Scandium substituting for hafnium in HfGe2 [P3212] (on 1 of 9 sublattice sites) was studied in hybrid DFT (HSE06), where its electronic DOS in a window of about ±0.4 eV centered on the Fermi energy equals 0.318 states/eV per atom.
Within DFT (r2SCAN), the (0 0 1) surface of Pt5Pd4 [Immm] (11.7 Å thick layer) is found to have an average nearest-neighbor distance ⟨d_NN⟩ of 2.728 Å, a geometric slab thickness excluding atomic radii of 9.907 Å and a min. internuclear distance of 2.697 Å.